Simulation summary

- trigonal Hf2S4Te2Zr (P3m1, no. 156), neutral antisite Hf on the Zr sublattice, 36-atom cell: HISS density of states within about 0.4 eV of the Fermi energy 0.107 states/eV per atom